According to HSEsol, La2ScAg3 [P4/mmm] (remark: without LO-TO splitting) has a highest Γ-point phonon frequency of 180 cm^-1. According to MACE-MPA-0 (machine-learned potential), Ti3Cu4Ga2 [P-62m] (remark: without LO-TO splitting) has a highest Γ-point phonon frequency of 245 cm^-1. At the HSE level, PdNi2AgSn2 [Cmmm] (+1.6% biaxial strain in the (100) plane) (remark: without LO-TO splitting) shows a highest Γ-point phonon frequency of 231 cm^-1. At the r²SCAN level, NaAgAl2S4 [I-4] (+2% biaxial strain in (001), no Poisson relaxation) (remark: without LO-TO splitting) shows a highest Γ-point phonon frequency of 428 cm^-1. At the HSE level, Mg3PtGa3Ge2 [P-62m] (remark: without LO-TO splitting) shows a highest Γ-point phonon frequency of 235 cm^-1. At the GGA-PBEsol level, NbNiSi [P63mc] (remark: without LO-TO splitting) shows a highest Γ-point phonon frequency of 380 cm^-1. According to HSE, KLiO [I4/mmm] (remark: without LO-TO splitting) has a highest Γ-point phonon frequency of 795 cm^-1. According to HSE, SrMgS2O8 [R-3] (+3% biaxial strain in the (0001) plane) (remark: without LO-TO splitting) has a highest Γ-point phonon frequency of 1198 cm^-1. At the PET-OMAD-S (machine-learned potential) level, Sr2MgPbS4 [P2/m] (remark: without LO-TO splitting) shows a highest Γ-point phonon frequency of 272 cm^-1. According to GGA-PBEsol, YGaF6 [Fm-3m] ((001) plane strained biaxially by -2%) (remark: without LO-TO splitting) has a highest Γ-point phonon frequency of 684 cm^-1. According to HSE, NiAs-type niobium(II) sulfide ([1-100] axis strained uniaxially by -1%) (remark: without LO-TO splitting) has a highest Γ-point phonon frequency of 399 cm^-1. According to SevenNet-l3i5 (machine-learned potential), BaCdPt2Al [I-4m2] (lattice parameters set to BaCdPt2In values) (remark: without LO-TO splitting) has a highest Γ-point phonon frequency of 195 cm^-1.